Computed values

At the r2SCAN-D4//rev-vdW-DF2 level, gaseous Al2(C17H32N3)2(OMe)2(Me)2 in the saturated vapor over solid Al2(C17H32N3)2(OMe)2(Me)2 (C17H32N3 has SMILES CCN(CC)C(=NC1CCCCC1)[N-]C1CCCCC1) (crystalline molecular solid, C2/c symmetry, primitive-cell Z = 2) (remark: the same calculation in rev-vdW-DF2 missed its lab check on differences between like compounds; melting and decomposition are ignored; this method overstates metal-organics' vapor pressures, on average over tenfold) shows a mole fraction at the temperature giving a vapor pressure of 1 Torr of 0.16.
According to r2SCAN+rVV10//rev-vdW-DF2, gaseous Cd2Br4 in the saturated vapor over solid CdBr2 (sheet structure in P63mc, primitive cell of 2 formula units) (remark: the same calculation in rev-vdW-DF2 missed its lab check on differences between like compounds; melting and decomposition are ignored) has a mole fraction at the temperature giving a vapor pressure of 1 Torr of 0.0069.